monoclinic Sc2CuSi [P21/m, #11] | r2SCAN+rVV10 | largest atomic moment: 0.20 μB | magnetisation: 0.13 T | size of the spin polarisation at Fermi level: 37 % | lead of parallel spins over the best other order: 11 meV per magnetic atom
tetragonal VW4Bi [P4/nmm, #129] | r2SCAN | volume: 18.1 Å³/atom
Cs2NaGdH2F4 [P-3m1] | HSE06 | theoretical least direct gap: 3.86 eV | theoretical band gap with spin-orbit coupling: 3.85 eV
monoclinic Rb4NaVWO4F8 [Cm, #8] | r2SCAN+rVV10 | energy of formation: -2.95 eV/atom
hexagonal NaSr5Mn6O18 [P63/mcm, #193], point defect V_O[0], O-rich conditions | r2SCAN | defect formation energy: 0.34 eV
monoclinic SrCa2GeS4 [Cm, #8] | DD-r2SCANH with spin-orbit coupling | excess of the least direct gap over the band gap by DD-r2SCANH: 0.00 eV
monoclinic Pb2Lu17Ta5O42 [C2, #5] | HSEsol | net moment: 0.00 μB/atom
GeSi3C4 [Pmn21] | r2SCAN+rVV10 | net moment: 0.00 μB/atom
orthorhombic MgCd3O4 [Cmmm, #65] | HSE06 | theoretical least direct gap: 1.33 eV | theoretical band gap with spin-orbit coupling: 1.32 eV
HgCd3Te4 [P-43m], (331) surface | r2SCAN+rVV10 | surface energy: 0.42 J/m2
CsVO2 [P212121] | r2SCAN+U | net moment: 0.00 μB/atom
rhombohedral GaAl(BO3)2 [R-3, #148] | HSE06 | theoretical least direct gap: 7.06 eV | theoretical band gap with spin-orbit coupling: 7.06 eV | density: 4.33 g/cm³ | energy above competing phases: 12 meV/atom